DFT results

PET-OMAD-S+D3(BJ) (machine-learned potential) predicts that InLa$_{3}$Te$_{6}$ (R3m) has a second-order elastic constant C$_{11}$ of 34.86 GPa, a second-order elastic constant C$_{12}$ of 34.59 GPa, a second-order elastic constant C$_{13}$ of 33.44 GPa, a second-order elastic constant C$_{33}$ of 67.39 GPa and a second-order elastic constant C$_{44}$ of -6.28 GPa.
EAM (force field) gives Ag$_{4}$Ni (Immm) (remark: without LO-TO splitting) a top zone-centre optical mode of 188 cm-1.
PBEsol+DMFT gives Hf8NiCo3 (P4/mmm) (+2.25% biaxial strain in the (001) plane, other dimensions held) a calculated energy band gap of 0.00 eV.
HSE06 gives HgKSbSr (P$\bar{4}$3m) (remark: doubtful) an effective mass of electrons of 0.40 m₀.
HSE06+D3(BJ) predicts that C$_{10}$H$_{8}$Br$_{2}$Cl$_{2}$N$_{2}$Pd (P$\bar{1}$) (under 2 GPa) (remark: without LO-TO splitting) has a top zone-centre optical mode of 3278 cm-1.
HSE06 gives B$_{2}$CZr (R$\bar{3}$m) (keeping the UB$_{2}$C lattice) a DOS within ~0.4 eV of E$_{F}$ of 0.260 states/eV per atom.
rVV10 gives C$_{8}$H$_{26}$Al$_{2}$N$_{4}$ (P$\bar{1}$) (remark: doubtful: the cell isn't fully relaxed) a volume of 8.2 Å^3/atom.
HSE06+D3 predicts that C$_{20}$H$_{17}$N$_{3}$O$_{3}$ (P1) (under 2 GPa) (remark: doubtful) has a m$_{h}$* (harmonic average over directions) of 3.396 m₀.